First-principles data

- lithium thioantimonite (Li3SbS3) in #148, under biaxial strain of -2% in the (0001) plane: DFT-LDA harmonic mean of the directional hole effective masses 0.810 mₑ
- ZrAg3KSe2S2 in #35, (001) plane strained biaxially by +3%, remaining dimensions unchanged: DFT (r2SCAN) harmonic mean of the directional hole effective masses 0.828 mₑ, strain energy E_s 10.58 meV/atom, ⟨σ_∥⟩ (tension positive) 1.924 GPa